Computed values

Calculations on polar orthorhombic (Pca21) HfO2 with In on 6.25% of the cation sites and compensating vacancies on 1.56% of the O sites (stress-free, one quasi-random Hf30In2O63 cell, uniform polarization reversal through the tetragonal structure) with DFT (LDA) (remark: not checked against measurements) yield a ΔEsw (switching barrier) of 59.0 meV per formula unit, a relative energy of the reversed state (initial state = 0, dopants not redistributed) of -0.8 meV per formula unit and a ½ΔP on switching, c-axis component of 52.7 μC/cm².
Calculations on HfO2:Zr (Pca2₁, Zr on 75% of cation sites) (stress-free, one quasi-random Zr24Hf8O64 cell, uniform polarization reversal through the tetragonal structure) with DFT (r2SCAN) (remark: not checked against measurements) yield a ΔEsw (switching barrier) of 50.4 meV per formula unit, a relative energy of the reversed state (initial state = 0, dopants not redistributed) of 0.0 meV per formula unit and a ½ΔP on switching, c-axis component of 51.9 μC/cm².
With HSE06 on r²SCAN+rVV10 geometries, we obtain for polar orthorhombic (Pca21) HfO2 with Nb on 3.12% of the cation sites and N on 1.56% of the anion sites (stress-free, one quasi-random Hf31NbO63N cell, uniform polarization reversal with oxygen crossing the cation planes, through Pbcm) (remark: not checked against measurements) a ΔEsw (switching barrier) of 190.5 meV per formula unit.
With DFT-PBEsol, we obtain for wurtzite GaN ((0001) film at 0% biaxial strain, lowest unconstrained path found for polarization reversal in 48 formula units) (remark: not checked against measurements) a ΔEsw (switching barrier) of 120.1 meV per formula unit.
With r²SCAN+rVV10, we obtain for Hf0.5Zr0.5O2:Ge (Pca2₁, Ge on 6.25% of cation sites) ((111) film at 0% biaxial strain, one quasi-random Hf15Zr15Ge2O64 cell, uniform polarization reversal with oxygen crossing the cation planes, through Pbcm) (remark: not checked against measurements) a ΔEsw (switching barrier) of 165.0 meV per formula unit, a relative energy of the reversed state (initial state = 0, dopants not redistributed) of 0.7 meV per formula unit, a ½ΔP on switching, c-axis component of 77.1 μC/cm² and an out-of-plane spontaneous polarisation of 45.1 μC/cm².
Calculations on Hf0.5Zr0.5O2:Ce (Pca2₁, Ce on 6.25% of cation sites) ((001) film at +1% biaxial strain, one quasi-random Hf15Zr15Ce2O64 cell, lowest unconstrained path found for polarization reversal in 32 formula units) with r²SCAN+rVV10 (remark: not checked against measurements) yield a ΔEsw (switching barrier) of 37.2 meV per formula unit.
Calculations on polar orthorhombic (Pca21) ZrO2 with Ce on 6.25% of the cation sites ((001) film at 0% biaxial strain, one quasi-random Zr30Ce2O64 cell, lowest unconstrained path found for polarization reversal in 32 formula units) with HSE06 on r²SCAN+rVV10 geometries (remark: not checked against measurements) yield a ΔEsw (switching barrier) of 31.5 meV per formula unit.
With DFT (LDA), we obtain for ZrO2 (polar orthorhombic, No. 29) doped with Gd and Ta on 3.12% and 3.12% of the cation sites respectively (stress-free, one quasi-random Zr30GdTaO64 cell, lowest unconstrained path found for polarization reversal in 32 formula units) (remark: not checked against measurements) a ΔEsw (switching barrier) of 27.7 meV per formula unit.
With DFT (r2SCAN), we obtain for gadolinium-doped ZrO2 in the polar Pca2_1 phase, Gd on 6.25% of cation sites with compensating V_O on 1.56% of O sites ((001) film at +1% biaxial strain, one quasi-random Zr30Gd2O63 cell, uniform polarization reversal through the tetragonal structure) (remark: not checked against measurements) a ΔEsw (switching barrier) of 25.4 meV per formula unit, a relative energy of the reversed state (initial state = 0, dopants not redistributed) of 13.8 meV per formula unit and a ½ΔP on switching, c-axis component of 42.7 μC/cm².
With DFT (LDA), we obtain for wurtzite GaN:Be (18.8% of cation sites) with compensating N vacancies (6.25% of N sites) (stress-free, one quasi-random Ga39Be9N45 cell, lowest unconstrained path found for polarization reversal in 48 formula units) (remark: not checked against measurements) a ΔEsw (switching barrier) of 102.0 meV per formula unit.
Calculations on w-ZnO ((0001) film at +1% biaxial strain, lowest unconstrained path found for polarization reversal in 48 formula units) with DFT-PBEsol (remark: not checked against measurements) yield a ΔEsw (switching barrier) of 56.9 meV per formula unit.
Calculations on boron-doped Hf0.5Zr0.5O2 in the polar Pca2_1 phase, B on 6.25% of cation sites with compensating V_O on 1.56% of O sites (stress-free, one quasi-random Hf15Zr15B2O63 cell, uniform polarization reversal with oxygen crossing the cation planes, through Pbcm) with DFT-PBEsol (remark: not checked against measurements) yield a ΔEsw (switching barrier) of 204.9 meV per formula unit, a relative energy of the reversed state (initial state = 0, dopants not redistributed) of 17.2 meV per formula unit and a ½ΔP on switching, c-axis component of 74.9 μC/cm².
With DFT (r2SCAN), we obtain for the polar o-phase of ZrO2 (Pca2_1) with Si substituting 3.12% of the cations and 3.12% of the O sites left vacant without charge compensation (stress-free, one quasi-random Zr31SiO62 cell, uniform polarization reversal through the tetragonal structure) (remark: not checked against measurements) a ΔEsw (switching barrier) of 21.2 meV per formula unit, a relative energy of the reversed state (initial state = 0, dopants not redistributed) of 14.2 meV per formula unit and a ½ΔP on switching, c-axis component of 47.8 μC/cm².
Calculations on polar orthorhombic (Pca21) Hf0.5Zr0.5O2 with Gd on 6.25% of the cation sites and F on 3.12% of the anion sites (stress-free, one quasi-random Hf15Zr15Gd2O62F2 cell, uniform polarization reversal with the polar and spacer layers swapping roles) with DFT (LDA) (remark: not checked against measurements) yield a ΔEsw (switching barrier) of 67.5 meV per formula unit, a relative energy of the reversed state (initial state = 0, dopants not redistributed) of 37.4 meV per formula unit and a ½ΔP on switching, c-axis component of 53.5 μC/cm².
With HSE06 on r²SCAN+rVV10 geometries, we obtain for polar o-phase HfO2 with Si replacing 12.5% of the cations plane by plane, in adjacent cation planes normal to its a axis (stress-free, Hf28Si4O64 cell, uniform polarization reversal with the polar and spacer layers swapping roles) (remark: not checked against measurements; may be too low, as this method's own top may lie elsewhere) a ΔEsw (switching barrier) of 29.3 meV per formula unit.
Calculations on Ge-doped o-ZrO2 (Pca2₁) at 12.5% cation substitution with clustered dopants (stress-free, Zr28Ge4O64 cell, uniform polarization reversal through the tetragonal structure) with DFT-PBEsol (remark: not checked against measurements) yield a ΔEsw (switching barrier) of 27.8 meV per formula unit, a relative energy of the reversed state (initial state = 0, dopants not redistributed) of -0.1 meV per formula unit and a ½ΔP on switching, c-axis component of 38.2 μC/cm².
Calculations on wurtzite Ga0.75Sc0.25N with La on 4.17% of the cation sites (stress-free, one quasi-random Ga34Sc12La2N48 cell, lowest unconstrained path found for polarization reversal in 48 formula units) with HSE06 on r²SCAN+rVV10 geometries (remark: not checked against measurements) yield a ΔEsw (switching barrier) of 78.1 meV per formula unit.
Calculations on HfO2 (polar orthorhombic, No. 29) doped with Y and Ta on 3.12% and 3.12% of the cation sites respectively (stress-free, one quasi-random Hf30YTaO64 cell, uniform polarization reversal through the tetragonal structure) with HSE06 on r²SCAN+rVV10 geometries (remark: not checked against measurements) yield a ΔEsw (switching barrier) of 72.2 meV per formula unit.
Calculations on polar orthorhombic (Pca21) HfO2 with Sr on 3.12% of the cation sites and compensating vacancies on 1.56% of the O sites ((111) film at -1% biaxial strain, one quasi-random Hf31SrO63 cell, lowest unconstrained path found for polarization reversal in 32 formula units) with HSE06 on r²SCAN+rVV10 geometries (remark: not checked against measurements) yield a ΔEsw (switching barrier) of 36.6 meV per formula unit.
Calculations on wurtzite GaN with 16.7% Y on the cation sublattice ((0001) film at +2% biaxial strain, one quasi-random Ga40Y8N48 cell, lowest unconstrained path found for polarization reversal in 48 formula units) with HSE06 on r²SCAN+rVV10 geometries (remark: not checked against measurements) yield a ΔEsw (switching barrier) of 76.3 meV per formula unit.
Calculations on polar Pca2₁ orthorhombic HfO2 ((101) film at 0% biaxial strain, lowest unconstrained path found for polarization reversal in 32 formula units) with DFT (r2SCAN) (remark: not checked against measurements) yield a ΔEsw (switching barrier) of 65.4 meV per formula unit.
With DFT-PBEsol, we obtain for HfO2 (polar orthorhombic, No. 29) doped with Gd and Ta on 6.25% and 6.25% of the cation sites respectively (stress-free, one quasi-random Hf28Gd2Ta2O64 cell, uniform polarization reversal with oxygen crossing the cation planes, through Pbcm) (remark: not checked against measurements) a ΔEsw (switching barrier) of 158.8 meV per formula unit, a relative energy of the reversed state (initial state = 0, dopants not redistributed) of 0.3 meV per formula unit and a ½ΔP on switching, c-axis component of 67.6 μC/cm².
Calculations on polar orthorhombic (Pca2_1) HfO2, La on 6.25% of cation sites, Sc on 6.25% of cation sites, compensating O vacancies on 3.12% of O sites (stress-free, one quasi-random Hf28La2Sc2O62 cell, uniform polarization reversal with the polar and spacer layers swapping roles) with HSE06 on r²SCAN+rVV10 geometries (remark: not checked against measurements) yield a ΔEsw (switching barrier) of 55.5 meV per formula unit.
Calculations on wurtzite GaN with 8.33% Y on the cation sublattice ((0001) film at -2% biaxial strain, one quasi-random Ga44Y4N48 cell, uniform polarization reversal through the layered hexagonal structure) with r²SCAN+rVV10 (remark: not checked against measurements) yield a ΔEsw (switching barrier) of 594.6 meV per formula unit and a relative energy of the reversed state (initial state = 0, dopants not redistributed) of 0.4 meV per formula unit.